DFT results

| formula | symmetry | system | theory | remark | relative enthalpy ΔH (vs. NiAs-type) [meV atom⁻¹] |
|---|---|---|---|---|---|
| CaTe | P63/mmc | at 1.5 GPa, started as wurtzite | WC | doubtful: it includes the strain energy of another functional's geometry | 202.6 |